DFT results

formula; symmetry; system; theory; remark; ΔE_sub [eV]
TlPF6; No. 166; Pb_Tl center, 1 in every 4 substituted; DFT (PBEsol); -; 2.31
MgAl2; No. 63; Cd_Al center (next to 6 Al and 6 Mg), 1 in every 24 substituted; PET-OMat-S (machine-learned potential); -; 0.06
W2MoN3; Cm; V substituting for Mo, 1 in 6; DFT (r2SCAN); -; -2.21
CuTi2S4; No. 141; Ga_Cu center, 1 in every 4 substituted; DFT (PBE); doubtful: it includes the strain energy of another functional's geometry; 0.09